Simulation summary

At the GGA-PBEsol level, B2CO (I-42d) (remark: without LO-TO splitting) shows a highest-frequency Γ mode without LO–TO splitting of 1209 1/cm.